Calculated properties

## Al₄P₂AsSb (#160), -1.5% isotropic strain within the (0001) plane
r²SCAN+D3(BJ) results
computed band gap: 0.22 eV

## TiAl₅ (#8)
r²SCAN+D3(BJ)+SOC results
volume: 15.7 Å³/atom

## MgHfIrAl (F-43m)
RPA@r²SCAN results
formation energy: -0.65 eV/atom

## Sc₄Au₆CuPd (#107)
SevenNet-0 (machine-learned potential) results
bulk modulus: 116 GPa